{"formula": "ordered TaW0.5Mo0.5", "sg": "Fm-3m, No. 225", "xc": "r2SCAN meta-GGA", "cell volume per atom [A^3/atom]": 16.7}